First-principles data

Formula  Space group  Case  Method  Remark  Highest phonon wavenumber at q = 0 (without LO–TO splitting) [cm-1]
CoCuSb  F-43m  -  optPBE-vdW  without LO-TO splitting  212
ordered GeSe0.5Te0.5  -  two-dimensional (2D) nanosheet, -0.75% biaxial strain in its plane  DFT (PBEsol)  without LO-TO splitting  225